Calculated properties

Calculations on Sn2Sb3As3 (space group Fmm2) with PET-MAD-S 1.6 (machine-learned potential) (remark: doubtful: the cell and its end members may not have kept one structure) yield an enthalpy of mixing ΔH_mix from the Pmm2 end members SnSb3 and SnAs3 of -16.18 meV per atom.